Computed values

crystal  symmetry  theory  remark  result
InCaGeH  P3m1, no. 156  TASK  -  harmonic mean of the directional hole effective masses 0.311 m₀
Al₅InP₄As₂  P3m1, no. 156  DFT-PBEsol  -  harmonic mean of the directional hole effective masses 0.287 m₀; polycrystalline shear modulus in the Voigt-Reuss-Hill approximation 40.38 GPa; Young's modulus (Voigt–Reuss–Hill average) 103.3 GPa; elastic constant C11 139.2 GPa; elastic constant C12 50.61 GPa
beryllium zinc cadmium selenide Be₂ZnCdSe₄  Pm, no. 6  TASK  doubtful  harmonic mean of the directional hole effective masses 0.715 m₀
Rb₂Sb₂STe₃  P1, no. 1  AM05  -  harmonic mean of the directional hole effective masses 1.450 m₀
cesium thallium telluride CsTlTe  P3m1, no. 156  DFT (LDA)  -  harmonic mean of the directional hole effective masses 1.106 m₀
Ca2VO3  C2/m  DFT-PBEsol  doubtful  harmonic mean of the directional hole effective masses 6.639 m₀
rubidium potassium sodium chloride RbK₂NaCl₄  P2/m, no. 10  DFT (LDA)  -  harmonic mean of the directional hole effective masses 1.290 m₀
Li2Al2SSe3  C2  DFT-r2SCAN  doubtful  harmonic mean of the directional hole effective masses 0.665 m₀